{"formula": "InGaZnO4 (amorphous, low density, 5.53 g/cm³)", "case": "O atom (neighbours Zn at 1.91 Å (which has 4 O), Ga at 1.92 Å (5 O), Zn at 2.00 Å (4 O), Ga at 2.09 Å (4 O); 2.44 Å from the defect) at interstitial H (charge -1; as H on metal; nearest metals Ga at 1.6 Å, Zn at 2.0 Å, Ga at 2.6 Å, Zn at 3.1 Å and In at 3.2 Å)", "xc": "HSE06 on r²SCAN geometries", "remark": "such values missed their lab check; a learned potential made the glass; usually not the lowest form at this charge", "¹⁷O QCC (C_Q) [MHz]": 2.66, "EFG tensor asymmetry": 0.24}